When the Na–Pt complex (Naᵢ–Pt_Si) in silicon-I (spin state with total moment 1 μB for defect charge 0 and 0 μB for defect charge -1) is calculated with HSE06 (remark: the spin is unsure), the ΔQ (0/-1) is 1.87 amu^½ Å and the maximum ionic displacement between the 0 and -1 charge states is 0.11 Å. We ran HSE06 on the F–vacancy complex (Fᵢ–Vac_Ge) in zinc-blende SiGe (alloy with ordered site occupancy, spin-only moment 2 μ_B at charge state -1, 1 μ_B at charge state -2) (remark: the spin is unsure) and found that its ΔQ (-1/-2) is 2.83 amu^½ Å and its maximum ionic displacement between the -1 and -2 charge states is 0.16 Å. When Ba on Hf's site in monoclinic HfO2 in P21/c (net spin 1 μB at charge -1 and 0 μB at charge -2) is calculated with r²SCAN (remark: one charge is never the lowest (negative U)), the ΔQ (-1/-2) is 4.78 amu^½ Å and the maximum ionic displacement between the -1 and -2 charge states is 0.27 Å. When a vacancy of O in HfZrO4 in Pc (on the O site with 2 Hf + 1 Zr neighbours at a mean 2.11 Å, net spin 0 μB at charge +2 and 1 μB at charge +1) is calculated with r²SCAN, the ΔQ (+2/+1) is 3.41 amu^½ Å and the maximum ionic displacement between the +2 and +1 charge states is 0.21 Å. We ran HSE06 on Ni on Si's site in 4H-SiC in P63mc (on the hexagonal site of Si, net spin 2 μB at charge 0 and 3 μB at charge -1) and found that its ΔQ (0/-1) is 0.67 amu^½ Å and its maximum ionic displacement between the 0 and -1 charge states is 0.05 Å. When substitutional Pd on the Si site (PdSi) in alpha-quartz silica (total magnetization (μB): 1 for q = -1, 0 for q = -2, metastable minimum for q = -2) is calculated with HSE06 (remark: a lower state was found), the ΔQ (-1/-2) is 8.66 amu^½ Å and the maximum ionic displacement between the -1 and -2 charge states is 0.97 Å. We ran DD-r²SCAN on substitutional Mn on the Si site (MnSi) in β-silicon nitride (spin state with total moment 4 μB for defect charge -1 and 5 μB for defect charge -2) and found that its ΔQ (-1/-2) is 1.04 amu^½ Å and its maximum ionic displacement between the -1 and -2 charge states is 0.12 Å. We ran HSE06 on Ca on Zr's site in monoclinic ZrO2 in P21/c (net spin 1 μB at charge -1 and 0 μB at charge -2) (remark: one charge is never the lowest (negative U)) and found that its ΔQ (-1/-2) is 2.46 amu^½ Å and its maximum ionic displacement between the -1 and -2 charge states is 0.17 Å.